Compound	Space group	Case	Theory	Remark	Result
PtNi3Se6	R3	-	DFT-r2SCAN	without LO-TO splitting	top optical phonon 242 cm-1
trigonal AgAl₈CuW₂	P312, no. 149	-	MACE-MPA-0 (machine-learned potential)	-	energy of formation -0.05 eV/atom
monoclinic Cd₂HgSSe₂	Cm, no. 8	-	PET-OMAD-S (machine-learned potential)	-	volume 27.2 Å³/atom
triclinic CdCu₂GeS₂Se₂	P1, no. 1	-	DFT-PBEsol	-	transverse speed of sound in a polycrystal 2.241 km/s; elastic Debye temperature 271.5 K
triclinic CdMg₂Se₄Te₂Zn₃	P1, no. 1	-	DFT-r2SCAN	-	transverse speed of sound in a polycrystal 2.081 km/s; elastic Debye temperature 231.7 K
rhombohedral AgCu	R3̄m, no. 166	at the lattice parameters of PtCu	DFT-PBEsol	-	resistivity from phonons at 300 K (in the basal plane) 1.897 μΩ cm; resistivity from phonons at 300 K (along c) 2.160 μΩ cm; electron-phonon coupling constant λ 0.144; electrons' mean free path at 300 K 38.97 nm
trigonal As₆Ga₅In	P31m, no. 157	-3% axial strain in the [112̄0] direction	DFT-HSE06	-	volume 23.4 Å³/atom
rhombohedral ordered Ba₀.₅Sr₀.₅Cl₂	R3̄m, no. 166	-	DFT-r2SCAN	-	energy of formation -2.90 eV/atom
hexagonal AlAsHNa	P6₃mc, no. 186	+2% strain along the [112̄0] axis, no transverse cell relaxation	DFT-r2SCAN	-	static permittivity 10.4
trigonal KLiO₂Zn	P3m1, no. 156	-	DFT-r2SCAN	-	volume 12.6 Å³/atom
arsenopyrite-type RuSbTe	-	-	DFT-PBEsol	-	volume 21.8 Å³/atom
In5N2PSb2	Cm	-	rev-vdW-DF2	-	volume 24.8 Å³/atom